DFT results

intermetallic Cu2Al3 in P-3m1, no. 164, random distribution of copper vacancies, 6.0 per 100 lattice sites, or 15% of the Cu sites by DFT (PBEsol) → typical nearest-neighbour Cu–Cu separation 2.74 Å, typical dNN(Cu→Al) 2.45 Å, typical nearest-neighbour Al–Al separation 2.75 Å